Computed values

Formula  Symmetry  Method  Result
Sn2N2S  P6_3/mmc  DFT (PBE)  minimum optical phonon frequency ω_min at the Γ point (imaginary modes negative) -71.76 1/cm
HfZr5N6  C2/m  DFT (PBE)  a 5.605 Å; lattice parameter b 9.718 Å; c lattice constant 5.605 Å; density 8.291 g/cm^3; average nearest-neighbour interatomic distance 2.274 Å; ∠(a, c) of the conventional cell 109.5 degrees